According to hybrid DFT (HSE06), a F_i center in α-quartz silica has a no-phonon line energy for electron trapping by the defect in charge state 0 of 5.77 eV, a reorganization energy for electron capture by the q = 0 defect of 1.94 eV, a mean phonon energy of the q → q − 1 electron-capture transition with q = 0 of 83 meV, a classical barrier for nonradiative electron capture in the 0 charge state of 1.90 eV, a free-to-bound emission peak (radiative electron capture, initial q = 0) of 3.84 eV and an emission FWHM at 300 K for electron capture in charge state 0 of 0.98 eV. According to DFT (r2SCAN), a H_i center in gallium nitride has a trap level E_t − E_v (1-/1+) of 2.22 eV. At the r2SCAN with HSE06 band edges level, a N_O center in smithsonite (zinc carbonate) (R-3c, No. 167) shows an unpaired-electron count n_unp at a net charge of +1 of 0.00, an unpaired-electron count n_unp at a net charge of 0 of 1 and an unpaired-electron count n_unp at a net charge of -1 of 0.00. According to DFT (r2SCAN), the (110) surface of Ti8Al (I4/mmm) (ending in 3 Ti over Ti2Al) has an azimuthally averaged tensile surface stress of 1.8 N/m. At the DFT (r2SCAN) level, Ti6N (10-10) (P-31m, No. 162) (top layer 2 Ti, then Ti2N) shows an outward displacement of the outermost Ti atoms relative to the slab centre of -0.08 Å. At the DFT (r2SCAN) level, a dilute Si solute in CaRu2Ge2 (I4/mmm) (remark: it replaces Ge; with a chemical potential of -1.0 eV for the replaced atom) shows an E_sol relative to the pure solute element of -1.59 eV. According to DFT (r2SCAN), Sn2PdRuNb2 (001) (I-42d, No. 122) (top layer Nb2Sn2, then RuPd, from the bulk band edges) has an EA of 3.91 eV. At the r2SCAN with HSE06 band edges level, Al on Sn's site in Ca2TiSnSi2O10 (P-1) shows a trap level E_t − E_v (0/1+) of 0.87 eV, a trap depth E_c − E_t (0/1+) of 4.18 eV, a trap level E_t − E_v (1-/0) of 1.40 eV and a trap depth E_c − E_t (1-/0) of 3.65 eV.